* Cd3BeTe4 (P-43m): TASK calculated difference between the minimum direct gap and the fundamental gap with the TASK functional 0.00 eV
* BaPd2S4 (P21/m): TASK calculated difference between the minimum direct gap and the fundamental gap with the TASK functional 0.21 eV